Calculated properties

## Co native oxide surface model: wurtzite CoO(0001), 5.7 OH/nm², all bridging, reaction O-H* + Mo(NtBu)2(NMe2)2 → O-Mo(NtBu)(NHtBu)(NMe2)2* (Mo(NtBu)2(NMe2)2 = bis(tert-butylimido)bis(dimethylamido)molybdenum), supercell area 1.40 nm², p_gas = 10 Pa
transition-state theory on HSE06-D3(BJ)//r2SCAN+rVV10 results
remark: r2SCAN+rVV10 missed its lab check on sticking probabilities; the product can fall back, so it assumes a further step that takes 1 s; with estimated vibrations
base-10 logarithm of the per-site net rate in s⁻¹ at 150 °C, assuming no competing reactions: 0.8
base-10 logarithm of the per-site net rate in s⁻¹ at 250 °C, assuming no competing reactions: -3.1
base-10 logarithm of the per-site net rate in s⁻¹ at 350 °C, assuming no competing reactions: -5.7
base-10 logarithm of the per-site net rate in s⁻¹ at 450 °C, assuming no competing reactions: -7.6

## a-InGaZnO4 (6.9 OH/nm²), reaction O-H* + Ru(EtCp)2 → O-Ru(EtCp)* + EtCpH (Ru(EtCp)2 = bis(ethylcyclopentadienyl)ruthenium) at a full inhibitor layer of aniline (bound by aniline + OH* → C6H6N* + H2O; 4.3 per nm²), supercell area 1.16 nm², p_gas = 10 Pa
transition-state theory on rev-vdW-DF2//r2SCAN+rVV10 results
remark: not checked against measurements; a higher saddle may lie on the way; one patch of a glass that a learned potential made; the slab has a lower form; with estimated vibrations
base-10 logarithm of the per-site net rate in s⁻¹ at 150 °C, assuming no competing reactions: -41.2
base-10 logarithm of the per-site net rate in s⁻¹ at 250 °C, assuming no competing reactions: -33.6
base-10 logarithm of the per-site net rate in s⁻¹ at 350 °C, assuming no competing reactions: -28.5

## clean ruthenium (0001) surface, reaction Ru(tmm)(CO)3 → C7H5O3Ru* + H* (by C-H scission; Ru(tmm)(CO)3 = tricarbonyl(trimethylenemethane)ruthenium) at a full inhibitor layer of benzoic acid (bound by PhCOOH → C7H5O2* + ½ H2; 1.9 per nm²), supercell area 1.57 nm², p_gas = 10 Pa
transition-state theory on r2SCAN+rVV10 results
remark: not checked against measurements; assumes that the H is carried off; the inhibitors move aside, over an unknown barrier; with estimated vibrations
base-10 logarithm of the per-site net rate in s⁻¹ at 150 °C, assuming no competing reactions: -15.4
base-10 logarithm of the per-site net rate in s⁻¹ at 250 °C, assuming no competing reactions: -12.7
base-10 logarithm of the per-site net rate in s⁻¹ at 350 °C, assuming no competing reactions: -10.8

## a-SiO2 (4.1 OH/nm²), reaction O-H* + MoO2Cl2 → O-MoO2Cl* + HCl at a full inhibitor layer of (dimethylamino)dimethyl(octyl)silane (bound by SiMe2(nOct)(NMe2) + H* → SiC10H23* + C2H7N; 2.8 per nm²), supercell area 1.45 nm², p_gas = 10 Pa
transition-state theory on rev-vdW-DF2//r2SCAN+rVV10 results
remark: not checked against measurements; an unconfirmed saddle; one patch of a glass that a learned potential made; the separated products may be too high; the slab has a lower form; with estimated vibrations
base-10 logarithm of the per-site net rate in s⁻¹ at 250 °C, assuming no competing reactions: -18.0
base-10 logarithm of the per-site net rate in s⁻¹ at 400 °C, assuming no competing reactions: -14.1
base-10 logarithm of the per-site net rate in s⁻¹ at 550 °C, assuming no competing reactions: -11.5

## a-Al2O3 (7.2 OH/nm²), reaction WF6 → WF5* + F* at a full inhibitor layer of bis(dimethylamino)dimethylsilane (bound by SiMe2(NMe2)2 + H* → SiC4H12N* + C2H7N; 1.8 per nm²), supercell area 1.11 nm², p_gas = 10 Pa
transition-state theory on r2SCAN+rVV10 results
remark: not checked against measurements; a product has no bond to the surface, and might desorb; a surface atom is drawn up, over an unknown barrier; from a constrained structure, not a true saddle; one patch of a glass that a learned potential made; other bonds change too; the slab has a lower form; the top may be a constrained point on the way into the layer; with estimated vibrations
base-10 logarithm of the per-site net rate in s⁻¹ at 250 °C, assuming no competing reactions: 0.3
base-10 logarithm of the per-site net rate in s⁻¹ at 400 °C, assuming no competing reactions: 0.0
base-10 logarithm of the per-site net rate in s⁻¹ at 550 °C, assuming no competing reactions: -0.3

## a-HfO2 (6.7 OH/nm²), reaction O-[C4H12NSi]* + Hf(NMe2)4 → O-Hf(NMe2)3* + [C4H12NSi]NMe2 (Hf(NMe2)4 = tetrakis(dimethylamido)hafnium) at a full inhibitor layer of bis(dimethylamino)dimethylsilane (bound by SiMe2(NMe2)2 + H* → SiC4H12N* + C2H7N; 1.7 per nm²), supercell area 1.19 nm², p_gas = 10 Pa
transition-state theory on rev-vdW-DF2//r2SCAN+rVV10 results
remark: not checked against measurements; a higher saddle may lie on the way; an unconfirmed saddle; one patch of a glass that a learned potential made; other bonds change too; with estimated vibrations
base-10 logarithm of the per-site net rate in s⁻¹ at 150 °C, assuming no competing reactions: -20.0
base-10 logarithm of the per-site net rate in s⁻¹ at 250 °C, assuming no competing reactions: -17.5
base-10 logarithm of the per-site net rate in s⁻¹ at 350 °C, assuming no competing reactions: -15.8

## amorphous MoO3 with 4.1 OH per nm² (a model of molybdenum's native oxide), reaction O-H* + Ru(tmm)(CO)3 → O-Ru(CO)3(tmm·H)* (Ru(tmm)(CO)3 = tricarbonyl(trimethylenemethane)ruthenium) at a full inhibitor layer of pyridine (bound by pyridine → C5H4N* + H*; 2.0 per nm²), less one molecule per cell,, 1.46 nm² cell, gas at 10 Pa
transition-state theory on rev-vdW-DF2//r2SCAN+rVV10 results
remark: not checked against measurements; a structure isn't fully relaxed; from a constrained structure, not a true saddle; one patch of a glass that a learned potential made; the product can fall back, so it assumes a further step that takes 1 s; with estimated vibrations
base-10 logarithm of the per-site net rate in s⁻¹ at 150 °C, assuming no competing reactions: -5.6
base-10 logarithm of the per-site net rate in s⁻¹ at 250 °C, assuming no competing reactions: -7.1
base-10 logarithm of the per-site net rate in s⁻¹ at 350 °C, assuming no competing reactions: -8.1

## bare TiN(100) slab, reaction [C4H9S]* + TiBr4 → Br* + [C4H9S]TiBr3 at a full inhibitor layer of butanethiol (bound by BuSH → C4H9S* + ½ H2; 5.6 per nm²), supercell area 1.78 nm², p_gas = 10 Pa
transition-state theory on r2SCAN+rVV10 results
remark: not checked against measurements; a higher saddle may lie on the way; from a constrained structure, not a true saddle; other bonds change too; the reference layer relaxed to a lower form; the top may be a constrained point on the way into the layer; with estimated vibrations
base-10 logarithm of the per-site net rate in s⁻¹ at 250 °C, assuming no competing reactions: -24.3
base-10 logarithm of the per-site net rate in s⁻¹ at 400 °C, assuming no competing reactions: -19.1
base-10 logarithm of the per-site net rate in s⁻¹ at 550 °C, assuming no competing reactions: -15.8

## clean tungsten (110) surface, reaction Al(iBu)3 → C12H26Al* + H* (by C-H scission; Al(iBu)3 = triisobutylaluminium) at a full inhibitor layer of butanethiol (bound by BuSH → C4H9S* + ½ H2; 6.1 per nm²), supercell area 1.48 nm², p_gas = 10 Pa
transition-state theory on optB88-vdW//r2SCAN+rVV10 results
remark: not checked against measurements; from a constrained structure, not a true saddle; the final products' energy is unknown; with estimated vibrations
base-10 logarithm of the per-site net rate in s⁻¹ at 150 °C, assuming no competing reactions: -56.9
base-10 logarithm of the per-site net rate in s⁻¹ at 250 °C, assuming no competing reactions: -46.8
base-10 logarithm of the per-site net rate in s⁻¹ at 350 °C, assuming no competing reactions: -39.8

## disordered RuO2 layer on Ru(0001), with 3.8 OH per nm² (a model of ruthenium's native oxide), carrying the product of MoCl5 → MoCl4* + Cl*, reaction MoCl4* + H2 → MoHCl3* + HCl, supercell area 1.57 nm², p_gas = 10 Pa
transition-state theory on rev-vdW-DF2//r2SCAN+rVV10 results
remark: not checked against measurements; a lower path may exist; a structure isn't fully relaxed; its electronic state is in doubt; one patch of a glass that a learned potential made; the precursor's own reaction is doubtful
base-10 logarithm of the per-site net rate in s⁻¹ at 150 °C, assuming no competing reactions: -12.2
base-10 logarithm of the per-site net rate in s⁻¹ at 250 °C, assuming no competing reactions: -8.8
base-10 logarithm of the per-site net rate in s⁻¹ at 350 °C, assuming no competing reactions: -6.6
base-10 logarithm of the per-site net rate in s⁻¹ at 450 °C, assuming no competing reactions: -5.0

## 4H-SiC(0001), with one H on each top Si atom, reaction Si-H* + HfCp(NMe2)3 → Si-NMe2* + HfH(C5H5)(NMe2)2 (HfCp(NMe2)3 = (cyclopentadienyl)tris(dimethylamido)hafnium), 0.98 nm² cell, gas at 10 Pa
transition-state theory on r2SCAN+rVV10 results
remark: this method missed its lab check on sticking probabilities; on the hexagonally stacked one of this polytype's two terraces; with estimated vibrations
base-10 logarithm of the per-site net rate in s⁻¹ at 150 °C, assuming no competing reactions: -31.7
base-10 logarithm of the per-site net rate in s⁻¹ at 250 °C, assuming no competing reactions: -26.5
base-10 logarithm of the per-site net rate in s⁻¹ at 350 °C, assuming no competing reactions: -22.9
base-10 logarithm of the per-site net rate in s⁻¹ at 450 °C, assuming no competing reactions: -20.3

## clean copper (111) surface, reaction Ru(tmm)(CO)3 → Ru(tmm)(CO)2* + CO* (Ru(tmm)(CO)3 = tricarbonyl(trimethylenemethane)ruthenium) at a full inhibitor layer of imidazole (bound by imidazole → C3H3N2* + ½ H2; 6.1 per nm²), less one molecule per cell,, supercell area 1.48 nm², p_gas = 10 Pa
transition-state theory on rev-vdW-DF2//r2SCAN+rVV10 results
remark: not checked against measurements; a surface atom is drawn up, over an unknown barrier; an unconfirmed saddle; the product can fall back, so it assumes a further step that takes 1 s; with estimated vibrations
base-10 logarithm of the per-site net rate in s⁻¹ at 150 °C, assuming no competing reactions: -28.8
base-10 logarithm of the per-site net rate in s⁻¹ at 250 °C, assuming no competing reactions: -25.8
base-10 logarithm of the per-site net rate in s⁻¹ at 350 °C, assuming no competing reactions: -23.8

## clean platinum (111) surface, reaction Ru(tmm)(CO)3 → Ru(tmm)(CO)2* + CO* (Ru(tmm)(CO)3 = tricarbonyl(trimethylenemethane)ruthenium) at a full inhibitor layer of 3-hexyne (bound by hexyne → C6H9* + ½ H2; 3.0 per nm²), less one molecule per cell,, supercell area 1.67 nm², p_gas = 10 Pa
transition-state theory on r2SCAN+rVV10 results
remark: not checked against measurements; from a constrained structure, not a true saddle; the product can fall back, so it assumes a further step that takes 1 s; the top may be a constrained point on the way into the layer; with estimated vibrations
base-10 logarithm of the per-site net rate in s⁻¹ at 150 °C, assuming no competing reactions: 2.6
base-10 logarithm of the per-site net rate in s⁻¹ at 250 °C, assuming no competing reactions: 1.6
base-10 logarithm of the per-site net rate in s⁻¹ at 350 °C, assuming no competing reactions: -0.4

## clean tantalum (110) surface, reaction SiMe3(NMe2) → SiMe3* + NMe2* (SiMe3(NMe2) = (dimethylamino)trimethylsilane), supercell area 1.23 nm², p_gas = 10 Pa
transition-state theory on r2SCAN+rVV10 results
remark: this method missed its lab check on sticking probabilities; a higher saddle may lie on the way; an unconfirmed saddle; crowded by its periodic images; the product can fall back, so it assumes a further step that takes 1 s; with estimated vibrations
base-10 logarithm of the per-site net rate in s⁻¹ at 150 °C, assuming no competing reactions: 4.3
base-10 logarithm of the per-site net rate in s⁻¹ at 250 °C, assuming no competing reactions: 3.5
base-10 logarithm of the per-site net rate in s⁻¹ at 350 °C, assuming no competing reactions: 2.4
base-10 logarithm of the per-site net rate in s⁻¹ at 450 °C, assuming no competing reactions: 1.1

## H-covered Co(0001) (1 ML, fcc sites), reaction MoO2Cl2 → MoOCl2* + O*, supercell area 0.84 nm², p_gas = 10 Pa
transition-state theory on r2SCAN+rVV10 results
remark: this method missed its lab check on sticking probabilities; another reaction may be faster; from a constrained structure, not a true saddle; its electronic state is in doubt; the product can fall back, so it assumes a further step that takes 1 s; with estimated vibrations
base-10 logarithm of the per-site net rate in s⁻¹ at 150 °C, assuming no competing reactions: -34.0
base-10 logarithm of the per-site net rate in s⁻¹ at 250 °C, assuming no competing reactions: -29.9
base-10 logarithm of the per-site net rate in s⁻¹ at 350 °C, assuming no competing reactions: -27.0
base-10 logarithm of the per-site net rate in s⁻¹ at 450 °C, assuming no competing reactions: -25.0

## native oxide of tungsten, modeled as amorphous WO3 with 4.1 OH per nm², reaction O-H* + HfCl4 → O-HfCl3* + HCl at a full inhibitor layer of 3-hexyne (bound by hexyne + H* → C6H11*; 2.7 per nm²), less one molecule per cell,, supercell area 1.46 nm², p_gas = 10 Pa
transition-state theory on rev-vdW-DF2//r2SCAN+rVV10 results
remark: not checked against measurements; one patch of a glass that a learned potential made; with estimated vibrations
base-10 logarithm of the per-site net rate in s⁻¹ at 150 °C, assuming no competing reactions: 1.2
base-10 logarithm of the per-site net rate in s⁻¹ at 250 °C, assuming no competing reactions: 1.0
base-10 logarithm of the per-site net rate in s⁻¹ at 350 °C, assuming no competing reactions: 0.9